Within DFT-r2SCAN, FeNi6As (P4/mmm, No. 123) is found to have an enthalpy of formation of -0.12 eV atom⁻¹.
VMn2Rh3 (Pmmm) was studied in DFT-r2SCAN, where its enthalpy of formation equals -0.45 eV atom⁻¹.